Calculated properties

Formula; Symmetry; System; Method; Remark; Result
clean (0001) surface of β-Si3N4; -; N atom (bonded to C and W) of intact adsorbed W(NtBu)2(NMe2)2, coverage 0.67 per nm²; PBEsol ΔSCF on r2SCAN+rVV10 geometries; "not checked against measurements; the surface is metastable, as it has a lower form; partly dissociated, with a bond stretched by over 18%; less sure, as electrons probably drifted into a level that the hole pulls down"; core-level N 1s binding-energy shift (relative to N bonded to C and W in gaseous W(NtBu)2(NMe2)2) 1.19 eV
wurtzite GaN; -; vacancy-Sc pair (Vac_N–Sc_Ga), charge -1, spin 1, about Cs symmetry, nucleus: Ga with 4 N at 1.94 to 1.95 Å, 5.08 Å from the atom with the most spin; DD-PBE0 on HSE06 geometries; "the ground state is unsure; the sign means little, as η is near 1"; ⁶⁹Ga quadrupolar coupling constant CQ -1.87 MHz
ZnInGaO4; R3m, No. 160; Nb-for-Ga substitution, ordered model, charge +2, no free-carrier scattering, 1e20 defects/cm³, 300 K, relaxation-time approximation; r2SCAN + T-matrix and Boltzmann transport; "this method missed its lab check on dopants that give free carriers; the defect's scattering is probably a little low; the real, disordered material conducts heat much less well"; phonon mean free path at 50% cumulative thermal conductivity 200 nm
bixbyite In2O3; Ia-3; Ru on In's site, on the In site with 6 O neighbours at a mean 2.18 Å, net spin 3 μB at charge +2 and 2 μB at charge +1; DD-r2SCAN; such values missed their lab check; "structural relaxation energy of the q = +2 state from the atomic positions of the q = +1 state 0.76 eV; Huang–Rhys factor in charge state +2, starting from the geometry of charge state +1 15; effective vibrational quantum ħΩ at charge +2 along the generalized coordinate Q between charge states +2 and +1 46 meV; structural relaxation energy of the q = +1 state from the atomic positions of the q = +2 state 0.76 eV; Huang–Rhys factor in charge state +1, starting from the geometry of charge state +2 15; effective vibrational quantum ħΩ at charge +1 along the generalized coordinate Q between charge states +2 and +1 45 meV"
cubic diamond (C); -; Sn-B pair (Sn_C–B_C), in its lowest form at each charge; DD-r2SCAN; the pair may not be bound; "Ω_rel for q = -1 with EF at the valence-band maximum 18.3 Å3; charge-state -1 relaxation volume, Fermi level pinned to the conduction band edge 17.4 Å3; linear strain dependence of the formation energy under in-plane biaxial tension on (001), defect charge -1, Fermi level pinned at the valence band edge -955 meV/%; lowest slope of formation energy vs. tensile strain among defect orientations, uniaxial stress along [110], charge -1, Fermi level at the valence band maximum -476 meV/%; formation energy change per unit tensile strain under [110] uniaxial stress, highest value over orientations, q = -1, EF at the valence band maximum -469 meV/%"
Si0.75Ge0.25(001) channel strained to Si with HfO2/SiO2 as gate dielectric; -; "interstitial H (charge 0; spin moment 1 μB; 1.4 Å into the amorphous SiO2 from the Si0.75Ge0.25/SiO2 interface at the channel's upper face; nearest its centre are H at 0.0 Å, Si at 1.5 Å and O at 2.5 Å) in a stack"; PBEsol on HSE06 geometries; "atoms' shifts narrowly missed their lab check; one small model of the interface; the alloy is an ordered stand-in"; "initial-state Si 2p BE with the defect minus that without it, for one atom 1.5 Å from the defect center -0.13 eV; mean defect-induced chemical shift of the oxygen 1s binding energy (initial state, 2 atoms at 2.5 Å from the defect centre) -0.03 eV; initial-state Si 2p BE with the defect minus that without it, for one atom 3.0 Å from the defect center -0.06 eV; initial-state Ge 2p BE with the defect minus that without it, for one atom 3.1 Å from the defect center 0.03 eV; initial-state O 1s BE with the defect minus that without it, for one atom 3.2 Å from the defect center 0.01 eV; initial-state Si 2p BE with the defect minus that without it, for one atom 3.5 Å from the defect center 0.00 eV"
Mo(110)-(2×1)-O (θ = 1/2, 3-fold hollow sites); -; Hf atom (bonded to 4 N, and to 2 O of the surface) of intact adsorbed Hf(NEtMe)4, coverage 0.55 per nm²; PBEsol ΔSCF on r2SCAN+rVV10 geometries; "not checked against measurements; at best metastable, as a reacted form is lower; less sure for a transition metal in a compound"; core-level Hf 4f7/2 binding-energy shift (relative to Hf bonded to 4 N in gaseous Hf(NEtMe)4, after adding the adsorbate-free surface's work function) 0.64 eV
a-InZnO (In:Zn = 1:3); -; nearest metal to an H on metal at an O vacancy holding two H (charge 0); r2SCAN meta-GGA; "such values missed their lab check; a learned potential made the glass; some sites include a lasting rearrangement of the glass"; "⁶⁷Zn QCC magnitude (C_Q), avg. of 11 sites where the metal is Zn 17.7 MHz; min abs(C_Q) of ⁶⁷Zn over 11 sites where the atom is Zn 8.1 MHz; greatest magnitude of C_Q = e²qQ/h for ⁶⁷Zn among 11 sites where the species is Zn 30.3 MHz; 1σ spread in the magnitude of C_Q(⁶⁷Zn) across 11 Zn sites 5.7 MHz"
product complex of the gas-phase ligand exchange Ti(CH3)Cl3 + Al(N(CH3)2)3 → Ti(N(CH3)2)Cl3 + Al(N(CH3)2)2(CH3); -; singlet; ωB97X-D3(BJ); -; "d(Al–C) for the bond formed by the reaction 1.95 angstrom; Mayer bond order (MBO) of the Al–C bond created during the reaction 1.15"
cubic Y2O3; -; Sc-for-Y substitution, on the Y site with 6 O neighbours at a mean 2.28 Å, net spin 0 μB at charge 0 and 1 μB at charge -1; r2SCAN meta-GGA; -; "ΔQ (0/-1) 2.78 amu^½ Å; largest atomic displacement between the 0 and -1 charge states 0.13 angstrom"
the reaction HCOOH* → HCO* + OH* on Rh(211) precovered with 1.7 (Cp) per nm²; -; 1.78 nm² cell; r2SCAN+rVV10//rev-vdW-DF2; "the same calculation in rev-vdW-DF2 missed its lab check on clean surfaces' barriers; the search may have missed a lower arrangement of the layer; the slab's lower magnetic state isn't used; the clean surface's cell may differ in width"; transition-state destabilization relative to the clean surface, both energies referenced to the gas (positive = less stable) -0.03 eV
In-Ga-Zn oxide (amorphous, 2:3:1 metal atomic ratio); -; "Ga atom (bonded to 4 O; 2.95 Å from the defect) at interstitial H (charge -1; as a hydroxyl; nearest metals Ga at 2.3 Å, In at 2.8 Å, In at 2.8 Å, In at 2.9 Å and Ga at 2.9 Å)"; r2SCAN meta-GGA; "not checked against measurements; a learned potential made the glass; metals trap two of the electrons, and in HSE06 such forms are almost never as stable as charge +1; includes a lasting rearrangement of the glass; without the cell's charged background, about 0.2 eV higher per unit of positive charge; with the core hole its sign may differ"; "ΔEB(Ga 1s, initial state) with respect to the pristine-film Ga average -0.29 eV; initial-state contribution to the Ga 1s binding energy shift, referenced to the same atom with no defect present 0.21 eV"
single Bi adatom on the Ru(10-10) surface; -; -; transition-state theory on RPBE with PBEsol's prefactor; "the same calculation in r2SCAN+rVV10 missed its lab check on barriers; the program warned about an electronic state; the slab's magnetism may be an artefact"; "single-path hopping rate in the second most favorable direction at 25 °C 0.00022 s⁻¹; single-path hopping rate in the second most favorable direction at 100 °C 0.33 s⁻¹; single-path hopping rate in the second most favorable direction at 250 °C 1400 s⁻¹; single-path hopping rate in the second most favorable direction at 400 °C 140000 s⁻¹"
substitutional Ba on the Al site at the 180° domain wall lying in the (11-20) plane of wurtzite AlN; -; the armchair inversion boundary, charge -1, one defect per 107 Å² of wall, wall moving held flat; PBEsol on r2SCAN+rVV10 geometries; not checked against measurements; pristine-wall migration barrier for the same area of wall 1.873 eV
bare Cu(110); -; reaction N2H4 → NH2* + NH2* (dissociative adsorption), 1.08 nm² cell; r2SCAN+rVV10; a structure isn't fully relaxed; "R(N-N) in the transition-state geometry, bond broken 1.98 angstrom; lower bound on ν_imag at the transition state 475 cm^-1"
SiH3SiH2 adsorbed on Co/Si-terminated CoSi(100) precovered with 1.9 (Cp) per nm²; -; 1.56 nm² cell; optB88-vdW//rev-vdW-DF2; "the same calculation in rev-vdW-DF2 missed its lab check on clean surfaces; the clean surface's cell may differ in width"; coverage-induced change in adsorption energy from the clean surface (positive if weaker) -0.03 eV